{"compound": "a Ge dangling bond (backed by three Si) near the interface of SiO2 on relaxed Si0.75Ge0.25(001)", "system": "0.5 Å into the Si0.75Ge0.25 from interface 2, total charge +1, reaction: Ge-H → bare Ge + H in a nearby bond", "method": "r2SCAN + transition-state theory with a kT/h prefactor", "remark": "one path at one site in one model; the products have a lower arrangement; the same calculation in HSE06 missed its lab check", "decadic logarithm of the ZPVE-corrected rate constant of the reverse reaction in s⁻¹ at 125 °C": 7.1, "decadic logarithm of the ZPVE-corrected rate constant of the reverse reaction in s⁻¹ at 400 °C": 9.7}